Simulation summary

a-InGaZnO4, Zn atom (neighbours O at 1.95, 1.96 and 2.01 Å; H at 1.64 Å; nearest metal Ga at 2.83 Å; 1.64 Å from the defect) at interstitial H (charge -1; as H on metal; nearest metals Zn at 1.7 Å, Ga at 1.7 Å, Ga at 3.1 Å, In at 3.4 Å and In at 3.4 Å) by HSE06 ΔSCF on r²SCAN geometries (remark: not checked against measurements; a learned potential made the glass; usually not the lowest form at this charge; includes a lasting rearrangement of the glass; without the cell's charged background, about 0.2 eV higher per unit of positive charge) → core-level Zn 2p binding-energy shift (relative to its element's mean in the defect-free film) 0.18 eV